DFT results

- Mn3Ni12Cu (P4/mmm): r2SCAN + spin-orbit coupling magnetic anisotropy constant -0.22 MJ/m³, magnetic anisotropy energy -0.016 meV per magnetic atom
- AlFe₅ (Cmmm): r2SCAN + spin-orbit coupling magnetic anisotropy constant 0.66 MJ/m³, magnetic anisotropy energy 0.059 meV per magnetic atom, magnetic anisotropy field 0.80 T, magnetic hardness parameter 0.44, bound on the energy product 798 kJ/m³
- Hf5Mn4Pt (P4/mmm): r2SCAN + spin-orbit coupling magnetic anisotropy constant 2.12 MJ/m³, magnetic anisotropy energy 1.1 meV per magnetic atom
- Al₂Ni₁₅Ca₂ (R-3m): r2SCAN + spin-orbit coupling magnetic anisotropy constant 0.28 MJ/m³, magnetic anisotropy energy 0.028 meV per magnetic atom, magnetic anisotropy field 2.4 T, magnetic hardness parameter 2.03, bound on the energy product 17 kJ/m³